Simulation summary

PBEsol gives Fe6N (space group P-31m) a calculated band gap of 0.00 eV.
r2SCAN gives RuPt6Ag3 (space group P3m1) a volumetric mass density of 16.98 g/cm^3, a mean distance to the closest neighbouring atom of 2.742 Å, an a of 2.761 Å, a c of 23.63 Å and an average distance from the Pt site to its 12 nearest neighbors of 2.806 Å.